DFT results

Compound; Symmetry; Method; Calculated minimum direct band gap [eV]
CdPb7Te8; R3m; HSE06; 1.173